First-principles data

NH3(ads) → NH2(ads) + H(ads) on Ru(0001) at a NH precoverage of 5.9 nm⁻², 1.02 nm² cell by optB88-vdW//rev-vdW-DF2 (remark: the same calculation in rev-vdW-DF2 missed its lab check on clean surfaces' barriers; any barrier to entering the layer is left out) -> apparent activation barrier, referenced to the gas-phase reactant 0.28 eV